First-principles data

- tetragonal FeNiRh$_{2}$ (space group P4/mmm, No. 123): r2SCAN worst-axis resistivity scaling figure of merit ρ$_{0}$ × λ 7.73 ×10⁻¹⁶ Ω m², spin polarization of the current 24 %
- ternary skutterudite Ge$_{3}$Ir$_{2}$Se$_{3}$ (space group R$\bar{3}$, No. 148): r2SCAN bandgap pressure coefficient α$_{P}$ 22.9 meV/GPa, calculated bandgap volume deformation potential α$_{V}$ -2.76 eV, calculated rate of change of the minimum vertical gap with the natural logarithm of volume -2.76 eV, inverse volume compressibility 120 GPa
- orthorhombic Ca$_{4}$MgS$_{5}$ (space group Immm, No. 71): r2SCAN calculated E$_{gap}$ 2.9 eV
- C8H9N3 (space group P21/c): r2SCAN+rVV10 shifted to the HSE06 gap RI (long-wavelength limit) 1.82, ε$_{inf}$ 3.32, index of refraction at 589 nm 1.89, long-wavelength Δn 0.208, refractive-index anisotropy at 589 nm 0.226, V-number 16
- orthorhombic Ca$_{4}$BiSbS (space group Cmcm, No. 63): r2SCAN+rVV10 shifted to the HSE06 gap RI at 589 nm (along a) 4.07, n (E ∥ b, λ = 589 nm) 3.51, refractive index along the c axis at 589 nm 4.07
- orthorhombic TiNbPd$_{2}$ (space group Pmmm, No. 47): r2SCAN enthalpy of formation -0.4 eV atom⁻¹
- xenotime-type DyAsO$_{4}$: r2SCAN bulk/shear modulus ratio 2.37, speed of sound (longitudinal) 5.97 km/s, sound velocity v$_{T}$ (shear mode) 3.11 km/s, average sound velocity 3.48 km/s, T$_{D}$ 440 K, minimum lattice thermal conductivity 1.2 W/(m·K)
- orthorhombic BaSc$_{2}$Te$_{4}$ (space group Cmcm, No. 63): r2SCAN+rVV10 enthalpy of formation -1.6 eV atom⁻¹